Formula, Space group, Functional, Calculated E_g [eV]
tetragonal HgCuPbAgTe4, "I-4, #82", hybrid DFT (HSE06), 0.00